Simulation summary

monoclinic FrHgCu2S2 (space group C2/m) / BEEF-vdW / formation energy per atom -0.4 eV/atom